{"formula": "Si", "case": "diffusion of the S(Si)-Va(Si) complex, neutral", "xc": "DFT (r2SCAN)", "remark": "By r2SCAN's final energies the form with 2 unpaired electrons is 0.03 eV lower, but its own barrier failed a test; By HSE06's final energies the form with 2 unpaired electrons is 0.12 eV lower, but its own barrier failed a test", "migration barrier (in all three dimensions) [eV]": 2.07, "top of the highest hop in which the guest moves [eV]": 1.59}
{"formula": "GaN", "case": "Mg interstitial migration, +2 charge state", "xc": "RPA+ on r2SCAN's orbitals", "remark": "this method missed its lab check", "migration barrier (in all three dimensions) [eV]": 2.15}
{"formula": "InGaZnO4", "case": "H migration by the interstitial mechanism, ordered crystalline, charge +1", "xc": "RPA+ on r2SCAN's orbitals", "remark": "this method missed its lab check", "migration barrier (along [0 1 0]) [eV]": 0.46}
{"formula": "4H-SiC", "sg": "P63mc, No. 186", "case": "diffusion of the B(Si)-Va(Si) complex, neutral, unpaired electrons: 1", "xc": "DFT (r2SCAN)", "migration barrier (within the (0 0 1) plane) [eV]": 6.41, "top of the highest hop in which the guest moves [eV]": 5.85, "upper bound on the migration barrier (in all three dimensions) [eV]": 7.00}
{"formula": "β-Ga2O3", "case": "In interstitial migration, +3 charge state", "xc": "RPA+ on HSE06's orbitals", "remark": "In r2SCAN a form with the displaced host atom further from the guest, or the host further rearranged, lies up to 0.2 eV below the lowest compact form; this method missed its lab check", "migration barrier (along [0 1 0]) [eV]": 1.01}
{"formula": "diamond-cubic C", "case": "Al interstitial migration, +1 charge state", "xc": "DFT (r2SCAN)", "migration barrier (in all three dimensions) [eV]": 0.46}
{"formula": "ordered zinc-blende SiGe", "case": "B interstitial migration, -1 charge state", "xc": "DFT (r2SCAN)", "migration barrier (in all three dimensions) [eV]": 0.59}
{"formula": "wurtzite BeO", "case": "Ti interstitial migration, +4 charge state", "xc": "DFT (r2SCAN)", "remark": "In r2SCAN another form that isn't compact lies up to 0.1 eV below the one that the barrier counts from; this method missed its lab check", "migration barrier (within the (0 0 1) plane) [eV]": 2.04}
{"formula": "monoclinic ZrO2", "case": "diffusion of the S(O)-Va(O) complex, neutral", "xc": "CCSD(T) embedded in RPA+", "remark": "In HSE06, in the smaller cell, the end of a hop relaxed to below the form that HSE06's barrier counts from, so that barrier may be too low by about 0.1 eV; this method missed its lab check", "migration barrier (along [0 1 0]) [eV]": 2.59}
{"formula": "Sc2O3", "sg": "Ia-3", "case": "In migration by the interstitial mechanism, bixbyite, charge +1", "xc": "hybrid DFT (HSE06)", "migration barrier (in all three dimensions) [eV]": 1.32}
{"formula": "orthorhombic Si2N2O", "sg": "Cmc21, No. 36", "case": "La interstitial migration, +3 charge state", "xc": "DFT (r2SCAN)", "migration barrier (along [0 0 1]) [eV]": 1.66}
{"formula": "BAs", "sg": "F-43m", "case": "Ti migration by the interstitial mechanism, zinc-blende, charge 0, unpaired electrons: 2", "xc": "hybrid DFT (HSE06)", "migration barrier (in all three dimensions) [eV]": 2.96}
{"formula": "monoclinic HfO2", "case": "diffusion of the La(Hf)-Va(Hf) complex, -5 charge state", "xc": "RPA+ on r2SCAN's orbitals", "remark": "this method missed its lab check", "migration barrier (along [0 0 1]) [eV]": 3.10}
{"formula": "InP", "case": "diffusion of the As(P)-Va(P) complex, -1 charge state", "xc": "DFT (r2SCAN)", "remark": "this method missed its lab check", "migration barrier (in all three dimensions) [eV]": 2.15}
{"formula": "Al2O3", "sg": "R-3c", "case": "Pd migration by the interstitial mechanism, corundum, charge 0", "xc": "DFT (r2SCAN)", "migration barrier (within the (0 0 1) plane) [eV]": 1.61, "upper bound on the migration barrier (in all three dimensions) [eV]": 1.98}
{"formula": "hexagonal La2O3", "case": "As interstitial migration, +3 charge state", "xc": "RPA+ on r2SCAN's orbitals", "remark": "The lowest form's or the saddle's largest moves, in the smaller cell and then in HSE06, add up to over 0.8 Å, so HSE06's value is less sure; this method missed its lab check", "migration barrier (within the (0 0 1) plane) [eV]": 2.46}